PET-MAD-S 1.6 (machine-learned potential) gives BaPbCl$_4$ (P4/mmm) (remark: without LO-TO splitting) a highest optical phonon frequency at Γ of 204 1/cm.
DFT (PBEsol) predicts that ScPt$_2$Zn (P4/mmm) (remark: without LO-TO splitting) has a highest optical phonon frequency at Γ of 297 1/cm.
r2SCAN meta-GGA gives Mg$_3$Hg$_3$Se$_5$Te (P3m1) (remark: without LO-TO splitting) a highest optical phonon frequency at Γ of 299 1/cm.
DFT (PBEsol) predicts that HfPdGa (P$\bar{6}$2m) (remark: without LO-TO splitting) has a highest optical phonon frequency at Γ of 218 1/cm.
MACE-MPA-0 (machine-learned potential) gives Li2HgSiSe4 (I-42m) (remark: without LO-TO splitting) a highest optical phonon frequency at Γ of 391 1/cm.
HSE06 hybrid DFT gives Ru$_3$In$_2$B$_2$ (Cmmm) (remark: without LO-TO splitting) a highest optical phonon frequency at Γ of 748 1/cm.
HSE06+D3(BJ) gives C$_4$H$_3$BrN$_2$ (P2$_1$/c) (P = 1 GPa) (remark: without LO-TO splitting) a highest optical phonon frequency at Γ of 3206 1/cm.
MACE-MPA-0 (machine-learned potential) gives PdNi$_2$B (Cmcm) (remark: without LO-TO splitting) a highest optical phonon frequency at Γ of 516 1/cm.
r2SCAN meta-GGA predicts that Mg3Y3CuSi2 (P-62m) (remark: without LO-TO splitting) has a highest optical phonon frequency at Γ of 300 1/cm.
HSE06 hybrid DFT gives TaIr (Pnma) (remark: doubtful: it relaxed to a cell whose proportions differ from the given one's by over 8%; without LO-TO splitting) a highest optical phonon frequency at Γ of 211 1/cm.
GFN1-xTB (tight binding) predicts that ordered Si$_{0.5}$Sn$_{0.5}$ (P6$_3$mc) ((0001) biaxial strain, ε = +3%) (remark: without LO-TO splitting) has a highest optical phonon frequency at Γ of 340 1/cm.
DFT (PBEsol) gives SnSiSe (P4/nmm) (remark: without LO-TO splitting) a highest optical phonon frequency at Γ of 254 1/cm.
PET-OMat-S (machine-learned potential) gives TaNiCo$_2$ (P4/mmm) (remark: without LO-TO splitting) a highest optical phonon frequency at Γ of 249 1/cm.
HSE06+D3(BJ) gives C$_5$F$_2$BrI$_2$N (P2$_1$/c) (remark: without LO-TO splitting) a highest optical phonon frequency at Γ of 1616 1/cm.
MACE-MPA-0 (machine-learned potential) predicts that Ba$_3$CaGe$_2$O$_9$ (P$\bar{3}$m1) (remark: without LO-TO splitting) has a highest optical phonon frequency at Γ of 668 1/cm.
MACE-MPA-0 (machine-learned potential) gives RuCo$_3$Ag (R3m) (remark: without LO-TO splitting) a highest optical phonon frequency at Γ of 228 1/cm.
SevenNet-l3i5 (machine-learned potential) predicts that Sc4RhCo3 (P4/mmm) (remark: without LO-TO splitting) has a highest optical phonon frequency at Γ of 294 1/cm.
PET-MAD-S 1.6 (machine-learned potential) predicts that Ti6N6TeS2 (P-31m) (remark: without LO-TO splitting) has a highest optical phonon frequency at Γ of 625 1/cm.
PET-OMat-S (machine-learned potential) gives LaMn$_2$GeSi (I4mm) (remark: without LO-TO splitting) a highest optical phonon frequency at Γ of 363 1/cm.
rev-vdW-DF2 gives Pd$_3$Se$_2$ (R32) (remark: without LO-TO splitting) a highest optical phonon frequency at Γ of 216 1/cm.
r²SCAN+D3(BJ) gives C$_4$H$_6$Cl$_{10}$Si$_4$ (P$\bar{1}$) (P = 8 GPa) (remark: without LO-TO splitting) a highest optical phonon frequency at Γ of 3134 1/cm.
MACE-MPA-0 (machine-learned potential) gives ordered Zn$_{0.4}$Hg$_{0.6}$S$_{0.2}$Se$_{0.8}$ (R3m) (remark: without LO-TO splitting) a highest optical phonon frequency at Γ of 254 1/cm.
PET-MAD-S 1.6 (machine-learned potential) predicts that ordered In$_{0.875}$Al$_{0.125}$P (Amm2) (remark: without LO-TO splitting) has a highest optical phonon frequency at Γ of 395 1/cm.
PET-MAD-S 1.6+D3(BJ) (machine-learned potential) predicts that rhombohedral H4PbAsCl3 (R3) (remark: without LO-TO splitting) has a highest optical phonon frequency at Γ of 2440 1/cm.
PET-OMat-S+D3(BJ) (machine-learned potential) predicts that C$_8$H$_{10}$N$_2$O$_3$ (Cc) (P = 2 GPa) (remark: without LO-TO splitting) has a highest optical phonon frequency at Γ of 3254 1/cm.
DFT (PBEsol) gives ZrNb$_2$C$_2$ (Immm) (remark: without LO-TO splitting) a highest optical phonon frequency at Γ of 629 1/cm.
DFT (PBEsol) predicts that Ti$_5$Fe (Cmmm) (remark: without LO-TO splitting) has a highest optical phonon frequency at Γ of 271 1/cm.
PET-MAD-S 1.6+D3(BJ) (machine-learned potential) gives C$_{26}$H$_{10}$F$_4$S$_4$ (P2$_1$/c) (P = 1 GPa) (remark: without LO-TO splitting) a highest optical phonon frequency at Γ of 3231 1/cm.
HSE06 hybrid DFT predicts that CuAl$_8$ (I4/mmm) (remark: without LO-TO splitting) has a highest optical phonon frequency at Γ of 315 1/cm.
HSE06 hybrid DFT gives Hf$_5$IrGa$_2$ (I4/mmm) (remark: without LO-TO splitting) a highest optical phonon frequency at Γ of 204 1/cm.
MACE-MPA-0 (machine-learned potential) predicts that Li$_2$SnO$_3$ (Cmc2$_1$) (remark: without LO-TO splitting) has a highest optical phonon frequency at Γ of 627 1/cm.
SevenNet-0 (machine-learned potential) predicts that MgTi3Ir2NiIn2 (Amm2) (remark: without LO-TO splitting) has a highest optical phonon frequency at Γ of 290 1/cm.